Sr2NiGe [#160], (11-20) surface, 8.4 Å film by HSEsol (remark: doubtful: it includes the strain energy of another functional's geometry) → surface energy 0.72 J m-2
Ti3Co2Cu [#123], (110) surface, 8.3 Å film by DFT (r2SCAN) (remark: doubtful: it includes the strain energy of another functional's geometry) → surface energy 2.03 J m-2
Cs2CdGeTe4 [#121], (100) surface, 18.0 Å film by WC (remark: doubtful: it includes the strain energy of another functional's geometry) → surface energy 0.19 J m-2
BaPt2Zn4 [#136], (100) surface, 3.9 Å film by hybrid DFT (HSE06) (remark: doubtful: it includes the strain energy of another functional's geometry) → surface energy 1.09 J m-2
CaBi2O4 [#43], (010) surface, 14.9 Å film by MACE-MPA-0 (machine-learned potential) → surface energy 0.50 J m-2
Mg3RhPt2 [#164], (10-10) surface, 7.6 Å film by SevenNet-0 (machine-learned potential) → surface energy 1.56 J m-2
Ag2HgGeS2Te2 [#42], (110) surface, 9.0 Å film by DFT-PBEsol (remark: doubtful: the cells may differ in a second way, such as a distortion that only some of them made, so their differences needn't come from the stated change) → surface energy 0.28 J m-2
CaRu2Ga3 [#63], (110) surface, 6.0 Å film by hybrid DFT (HSE06) (remark: doubtful: it includes the strain energy of another functional's geometry) → surface energy 1.41 J m-2
Ca2PbSnO6 [#14], (010) surface, 8.7 Å film by r²SCAN+rVV10 → surface energy 1.49 J m-2
Pt4Ag [#87], (100) surface, 9.4 Å film by vdW-DF3-opt2 (remark: doubtful: it includes the strain energy of another functional's geometry) → surface energy 2.19 J m-2
InGaSe3 [#9], (010) surface, 6.0 Å film by HISS (remark: doubtful: it includes the strain energy of another functional's geometry) → surface energy 0.31 J m-2
Ta7Ir6 [R-3m], (10-11) surface, 13.4 Å film by r²SCAN+SOC (remark: doubtful: it includes the strain energy of another functional's geometry) → surface energy 2.99 J m-2
Ba2N [R-3m], (11-20) surface, 3.9 Å film by PET-OMat-S (machine-learned potential) → surface energy 0.11 J m-2
AuSnInSe3 [#63], (010) surface, 13.9 Å film by DFT-PBEsol → surface energy 0.30 J m-2
Fe4NiAl5 [#123], (110) surface, 8.1 Å film by DFT-PBEsol → surface energy 2.22 J m-2
ordered Cd0.75Zn0.25S0.5Se0.5 [#38], (010) surface, 15.8 Å film by DFT-PBEsol → surface energy 0.33 J m-2
GaAlP2 [P21/m], (001) surface, 6.4 Å film by DFT-PBEsol → surface energy 0.84 J m-2
BaLaPd2Sb2 [P-3m1], (11-20) surface, 9.1 Å film by r²SCAN+SOC (remark: doubtful: it includes the strain energy of another functional's geometry) → surface energy 0.87 J m-2
V8Mo [I4/mmm], (101) surface, 11.3 Å film by PET-MAD-S 1.6 (machine-learned potential) → surface energy 2.91 J m-2
Fe7Si [I4/mmm], (100) surface, 5.9 Å film by hybrid DFT (HSE06) (remark: doubtful: it includes the strain energy of another functional's geometry) → surface energy 2.02 J m-2
ZrNbN [P4/nmm], (100) surface, 8.2 Å film by hybrid DFT (HSE06) (remark: doubtful: it includes the strain energy of another functional's geometry) → surface energy 2.45 J m-2
Zr2Ti2N3 [#12], (001) surface, 5.1 Å film by DFT-PBEsol → surface energy 2.23 J m-2
Rb2KRhF6 [#225], (110) surface, 12.6 Å film by DFT-PBEsol → surface energy 0.31 J m-2
BaAu6Ge [#166], (11-20) surface, 10.2 Å film by hybrid DFT (HSE06) (remark: doubtful: it includes the strain energy of another functional's geometry) → surface energy 0.70 J m-2
Sc2AlSi2 [#127], (100) surface, 9.8 Å film by SevenNet-0 (machine-learned potential) → surface energy 1.35 J m-2
SrMg2PtIn [I4mm], (100) surface, 10.9 Å film by r²SCAN+SOC (remark: doubtful: it includes the strain energy of another functional's geometry) → surface energy 0.84 J m-2
LaRhGe2 [#63], (001) surface, 8.7 Å film by hybrid DFT (HSE06) (remark: doubtful: it includes the strain energy of another functional's geometry) → surface energy 1.17 J m-2
LaPdZn2Si [#44], (100) surface, 8.5 Å film by rev-vdW-DF2 (remark: doubtful: it includes the strain energy of another functional's geometry) → surface energy 1.26 J m-2
Fr5AuBr4 [I4/mmm], (100) surface, 7.8 Å film by DFT-PBEsol → surface energy 0.18 J m-2
ordered W0.75Mo0.25 [#129], (100) surface, 4.7 Å film by DFT (r2SCAN) → surface energy 4.19 J m-2
TiIr8 [#139], (110) surface, 11.5 Å film by DFT (LDA) (remark: doubtful: it includes the strain energy of another functional's geometry) → surface energy 3.76 J m-2
Pt4PdZn5 [P4/mmm], (110) surface, 4.0 Å film by DFT-PBEsol → surface energy 1.82 J m-2